Calculated properties

zinc blende ScN(110) surface, slab thickness = 10.3 Å
functional: DFT (PBE)
remark: doubtful: it includes the strain energy of another functional's geometry
surface energy per unit area: 1.54 J/m2

HfTiO₄(100) surface in No. 4, slab thickness = 14.6 Å
functional: PET-OMat-S (machine-learned potential)
surface energy per unit area: 1.22 J/m2

CsCl-type TiFe(110) surface, slab thickness = 16.5 Å
functional: DFT (r2SCAN)
surface energy per unit area: 2.91 J/m2

Pd2GeSi in Pmn21, (100) surface, 6.9 Å film
functional: DFT (PBE)
remark: doubtful: it includes the strain energy of another functional's geometry
surface energy per unit area: 1.30 J/m2

TaVO5 in P21/m, (010) surface, 5.6 Å film
functional: PET-MAD-S 1.6 (machine-learned potential)
surface energy per unit area: 0.57 J/m2

NiSi(100) surface in No. 59, slab thickness = 4.4 Å
functional: MACE-MPA-0 (machine-learned potential)
remark: doubtful
surface energy per unit area: 1.68 J/m2

TiSnS4 in Imma, (110) surface, 10.0 Å film
functional: DFT (r2SCAN)
remark: doubtful: it includes the strain energy of another functional's geometry
surface energy per unit area: 0.33 J/m2

NiCu2 in Fm-3m, (110) surface, 11.3 Å film
functional: EAM (force field)
surface energy per unit area: 1.91 J/m2

gamma′-Cu₃Al(100) surface, slab thickness = 8.3 Å
functional: r2SCAN+D4
remark: doubtful: it includes the strain energy of another functional's geometry
surface energy per unit area: 1.77 J/m2

NaAgCl2 in P4/mmm, (110) surface, 8.3 Å film
functional: DFT (PBEsol)
surface energy per unit area: 0.18 J/m2

TiAgAl₂(110) surface in No. 123, slab thickness = 8.1 Å
functional: PET-OMAD-S (machine-learned potential)
surface energy per unit area: 1.52 J/m2

Sc3Cd in P63/mmc, (0001) surface, 13.0 Å film
functional: WC
remark: doubtful: it includes the strain energy of another functional's geometry
surface energy per unit area: 1.30 J/m2

rock salt PbSe(001) surface, slab thickness = 18.3 Å
functional: PET-MAD-S 1.6 (machine-learned potential)
surface energy per unit area: 0.20 J/m2

TiP in P63/mmc, (11-20) surface, 3.5 Å film
functional: DFT (PBEsol)
surface energy per unit area: 1.48 J/m2

Ta₂Mo₂AsP₃(010) surface in No. 8, slab thickness = 5.0 Å
functional: r2SCAN+SOC
remark: doubtful: it includes the strain energy of another functional's geometry
surface energy per unit area: 2.59 J/m2

CrPtTe₂(112̄0) surface in No. 164, slab thickness = 8.4 Å
functional: DFT (PBEsol)
surface energy per unit area: 0.55 J/m2

Li₂PdO₂(010) surface in No. 71, slab thickness = 3.8 Å
functional: AM05
remark: doubtful: it includes the strain energy of another functional's geometry
surface energy per unit area: 0.73 J/m2

beta-Y₂Si₂O₇(110) surface, slab thickness = 10.8 Å
functional: DFT (PBEsol)
remark: doubtful: it includes the strain energy of another functional's geometry
surface energy per unit area: 1.17 J/m2

Cs₂TiPCl(112̄0) surface in No. 187, slab thickness = 8.5 Å
functional: DFT (r2SCAN)
remark: doubtful: it includes the strain energy of another functional's geometry
surface energy per unit area: -0.04 J/m2

TiNiSi₂(100) surface in No. 31, slab thickness = 5.7 Å
functional: DFT (PBE)
surface energy per unit area: 1.41 J/m2

FeIr₃(111) surface in No. 221, slab thickness = 8.7 Å
functional: revPBE
remark: doubtful: it includes the strain energy of another functional's geometry
surface energy per unit area: 2.13 J/m2

TiGeSi in C2/c, (001) surface, 4.3 Å film
functional: DFT (PBE)
remark: doubtful: it includes the strain energy of another functional's geometry
surface energy per unit area: 1.53 J/m2

zinc blende AlAs(110) surface, slab thickness = 4.1 Å
functional: PBEsol+D3(BJ)
remark: doubtful: it includes the strain energy of another functional's geometry
surface energy per unit area: 0.92 J/m2

AlB2-type MgB₂(112̄0) surface, slab thickness = 10.6 Å
functional: DFT (LDA)
surface energy per unit area: 2.79 J/m2

Li3Sb in Fm-3m, (110) surface, 18.5 Å film
functional: DFT (PBEsol)
remark: doubtful: it includes the strain energy of another functional's geometry
surface energy per unit area: 0.61 J/m2

Ag2PdSn in P3m1, (11-20) surface, 6.1 Å film
functional: DFT (PBEsol)
surface energy per unit area: 0.84 J/m2

AlCu in P-6m2, (11-20) surface, 4.1 Å film
functional: DFT (PBEsol)
surface energy per unit area: 1.42 J/m2

HfZrN₂(112̄0) surface in No. 187, slab thickness = 6.3 Å
functional: DFT (PBE)
remark: doubtful: it includes the strain energy of another functional's geometry
surface energy per unit area: 2.53 J/m2

Hg₄ZnTe₅(100) surface in No. 44, slab thickness = 9.0 Å
functional: optB88-vdW
remark: doubtful: it includes the strain energy of another functional's geometry
surface energy per unit area: 0.27 J/m2

CsCNS(100) surface in No. 62, slab thickness = 12.3 Å
functional: DFT (PBEsol)
remark: doubtful: it includes the strain energy of another functional's geometry
surface energy per unit area: 0.12 J/m2

anti-Ruddlesden-Popper Sr₄Sb₂O(100) surface in No. 139, slab thickness = 7.4 Å
functional: MACE-MPA-0 (machine-learned potential)
surface energy per unit area: 0.66 J/m2

AgCu(001) surface in No. 129, slab thickness = 7.2 Å
functional: DFT (PBEsol)
surface energy per unit area: 1.12 J/m2